{"compound": "boric oxide (B₂O₃)", "space_group": "C2", "system": "gap: HSE06, wavelength: 200, thickness: 500", "method": "r2SCAN+rVV10 with independent particles and HSE06's gap, at 200 nm", "real part of the refractive index at 200 nm (provided the direct gap exceeds the photon energy)": 1.61, "optical birefringence at λ = 200 nm (provided ħω is below the direct bandgap)": 0.116}